Compound & Space group & System & Method & Result \\
\hline
NbWSiC$_3$ & #156 & +0.8% biaxial strain in the (10-10) plane & PET-OMat-S (machine-learned potential) & min. optical phonon freq. at Γ (imag. as negative) 62.81 1/cm \\
tetragonal K$_2$RbTeF & #123 & - & SevenNet-0 (machine-learned potential) & min. optical phonon freq. at Γ (imag. as negative) 49.47 1/cm \\
ScGaAl$_2$N$_4$ & #10 & - & PBEsol & min. optical phonon freq. at Γ (imag. as negative) 152.2 1/cm; average electronic part of the relative permittivity 7.391; average lattice thermal conductivity at 300 K 13.06 W m⁻¹ K⁻¹; isotropic average of the lattice thermal conductivity tensor at 300 K in the absence of isotopic disorder 13.10 W m⁻¹ K⁻¹; zero-frequency electronic refractive index (directional average) 2.719 \\
BaAl2S4 & Ama2 & - & MACE-MPA-0 (machine-learned potential) & min. optical phonon freq. at Γ (imag. as negative) -52.45 1/cm \\